formula & space group & case & method & remark & result \\
\hline
the aqueous cleavage of the Si-O bond of Si(OSiH3)(OH)2-OSiH3 (a cluster model of SiO2) by water (helped by ethylenediamine) & - & 3 further explicit waters, etchant at 1 mol/L, associative path & ωB97M-V/SMD//B3LYP-D4 & this method missed its lab check; the change with temperature is unreliable & overall free-energy barrier ΔG‡ (80 °C, largest climb from the reactants or any earlier minimum) 64.8 kJ mol⁻¹; log₁₀(k_TST/s⁻¹) per bond (80 °C, [etchant] = 1 M) 3.3 \\
Ru vacancy on the (101̄0) surface of hcp Ru & - & most stable termination, unreconstructed & DFT (PBEsol) & the same calculation in r2SCAN missed its lab check on pure metals' adatoms & migration barrier parallel to [010] 1.53 eV; Ea (E_f + Em) for diffusion along [010] 2.68 eV; energy barrier to migration at right angles to [010] 1.53 eV; E_f + Em for diffusion perpendicular to [010] 2.68 eV \\
an isolated pair of neutral Si and Re atoms & - & lowest electronic state found, relative to the separate atoms & scalar-relativistic ωB97M-V & not checked against measurements; lacks spin-orbit coupling, which matters here & pair potential V(r) at r = 0.9 Å 186.8 eV; pair potential V(r) at r = 1 Å 117.2 eV; pair potential V(r) at r = 1.1 Å 74.16 eV; pair potential V(r) at r = 1.2 Å 47.45 eV; pair potential V(r) at r = 1.3 Å 30.20 eV; pair potential V(r) at r = 1.4 Å 18.39 eV \\
amorphous In-Ga-Zn-O (In:Ga:Zn = 1:1:2) & - & Ga atom (bonded to 4 O; 3.77 Å from the defect) at an O vacancy (charge +2; the missing O was bonded to 1 In and 3 Zn; nearest metals Zn at 2.0 Å, Zn at 2.0 Å, Zn at 2.3 Å, In at 2.4 Å and In at 3.3 Å) & r2SCAN meta-GGA & such values missed their lab check; a learned potential made the glass; includes a lasting rearrangement of the glass & ⁷¹Ga quadrupolar coupling constant C_Q -3.0 MHz; electric field gradient asymmetry parameter 0.51 \\
aqueous conversion of [In(NO3)3(H2O)3] (octahedral, singlet, ligand bound by 3 O) to [In(NO3)3(H2O)2] (pentagonal bipyramidal, singlet, ligand bound by 5 O) & - & balanced by liquid water; ligand, in any protonation state: nitrate & PBE0-D3(BJ)/SMD//B3LYP-D4 with no outer waters & not checked against measurements & ΔG°(25 °C) 2.8 kJ mol⁻¹ \\
thermal ALD of Rh on the Rh(111) surface from cyclopentadienylrhodium dicarbonyl and (CH₃)₂NNH₂ & - & doses: 10 Pa for 2 s then 100 Pa for 10 s, with 5 s purges & a mean-field microkinetic model on optB88-vdW//rev-vdW-DF2 (worse than guessing on published processes) & this model missed its lab check; the model has no sink for the precursor's carbon, so any that stays limits growth; no growth of Rh, with solid C favoured; that may be false, as this functional puts deposition too far uphill; not yet steady & net growth per cycle (GPC) of Rh at 100 °C 0.067 atoms/nm² \\
4H-SiC & - & V(Si)–Sn(Si) center, in the energetically most favorable arrangement on its migration route & r2SCAN meta-GGA & a rival form or path lies close; the supercell may bias an open shell's anisotropy; not checked against measurements & lowest eigenvalue of the elastic dipole tensor in charge state -2, with the Fermi level at the VBM (positive for lattice expansion) 13.7 eV; middle principal elastic dipole moment at charge -2, Fermi level at VBM (sign convention: positive expands the crystal) 14.6 eV; highest elastic dipole principal value for the defect with charge -2, Fermi level at the top of the valence band (expansion positive) 27.2 eV \\
wurtzite Ga0.75Sc0.25N with compensating vacancies on 2.08% of the cation sites and compensating vacancies on 2.08% of the N sites & - & stress-free, one quasi-random Ga35Sc12N47 cell & r²SCAN+rVV10 & - & crystal density 5.217 g cm⁻³; effective polar phonon wavenumber perpendicular to c 534 cm-1; ω_eff,∥ of the polar phonons (∥ c) 466 cm-1 \\
(2×2) phase of fcc-site O on Ir(111) at 1/4 ML coverage & - & surface Ir atom (bonded to O and 9 Ir, and to O of the adsorbate; 1.1 Å below the adsorbate-free surface's top heavy atom; one of 2 alike) beside intact adsorbed O2, at a coverage of 0.98/nm² & RPBE ΔSCF on r²SCAN+rVV10 geometries & - & Fermi-referenced Ir 4f7/2 XPS binding energy calibrated to a single measured peak 60.98 eV; ΔBE(Ir 4f7/2) vs. the substrate peak 0.18 eV \\
ZrHfO₄ & Pc, monoclinic & Hᵢ–F(O) center, polar orthorhombic phase, Hf and Zr in alternate (001) planes, charge -1, spin 1/2, on the O site with 1 Hf and 2 Zr at a mean 2.11 Å, about C1 symmetry, nucleus: H with 2 Zr at 2.04 to 2.16 Å, 1 Hf at 2.05 Å, 1 F at 2.10 Å and 3 O at 2.24 to 2.32 Å, part of the defect, 2.16 Å from the atom with the most spin & HSE06 hybrid DFT & this charge is never the stable one & isotropic hyperfine constant a of the ¹H nucleus -19.4 MHz; electron–nuclear dipolar coupling A_dip of ¹H (A∥ = A_iso + 2A_dip) -5.01 MHz; site spin magnetisation (Voronoi-cell integration) 0.070 electrons; s-projected spin magnetization within the atom's PAW sphere -0.005 electrons; integrated p spin density inside the atomic PAW sphere 0.001 electrons \\
N on O's site in amorphous In-Ga-Zn oxide (In:Ga:Zn = 4:1:1) & - & at an O site originally bonded to Ga at 1.82 Å, In at 2.11 Å, In at 2.17 Å & HSE06 hybrid DFT & a learned potential made the glass; not checked against measurements, and a related check on crystals missed; a single hole may be bound too weakly; one site in one model & (+1/0) CTL below the CBM 0.81 eV; (0/−1) CTL below the CBM 0.34 eV; (+1/0) CTL above the VBM 1.42 eV; (0/−1) CTL above the VBM 1.89 eV \\
N replacing O in the TaC(001)/m-HfO₂(001)/TaC(001) MIM stack & - & mixed Hf/Ta site (2 Hf, 1 Ta), 2.1 Å from the electrode's outermost plane at interface 1, 7.5×10¹³ cm⁻² & LAK & one site in one model & electrons donated by the defect to the electrode (Bader) -0.28; Bader charge of the N atom -1.65 e \\
(102) boundary between β-Sn grains tilted symmetrically about [010] & - & - & RPBE & the same calculation in r2SCAN missed its lab check; a lower structure may exist; may depend on the cell's size; sensitive to the k-points & specific grain boundary energy 0.184 J/m2 \\
unsupported 3-cation-layer HfO₂ (111) slab cleaved from the centrosymmetric orthorhombic Pbcn phase & - & Miller indices referred to a 4.9 × 5.7 × 5.2 Å cell, clean surface & PBEsol on r²SCAN+rVV10 geometries & not checked against measurements & E_rel of the parent crystal (reference: bulk monoclinic P21/c) 133.1 meV per cation \\
a-InGaZnO₄ at a low density of 5.53 g/cm³ & - & Zn atom (bonded to 4 O; 2.36 Å from the defect) at interstitial H (charge +1; as a hydroxyl; nearest metals Zn at 2.4 Å, Zn at 2.4 Å, Zn at 2.4 Å, Ga at 2.4 Å and In at 2.7 Å) & r2SCAN meta-GGA & not checked against measurements; a learned potential made the glass; without the cell's charged background, about 0.2 eV higher per unit of positive charge; with the core hole its sign may differ & initial-state Zn 1s core-level shift (CLS) from the mean Zn binding energy in the defect-free film 0.38 eV; initial-state ΔBE(Zn 1s) vs. the same atom without the defect 0.40 eV \\
AlCu₃ & Pmmn, orthorhombic & Cu_Al–V_Al defect complex, axes labelled so that a is shorter than b & r²SCAN + transition-state theory with r²SCAN vibrations & this method missed its lab check on diffusion in compounds; its lowest form is Cu vacancy plus 2 × Cu on Al's site & log10 Dd ∥ b (defect diffusivity in cm²/s, T = 300 °C) -11.4 \\